{"compound": "Sn at the fcc Rh Σ9 (114)[1-10] symmetric tilt GB", "system": "substituting on the most open Rh site, one solute atom per 1.23 nm²", "method": "DFT-r2SCAN", "remark": "this method missed its lab check", "segregation energy relative to a substitutional site in bulk Rh (negative = favorable segregation) [eV]": -0.64}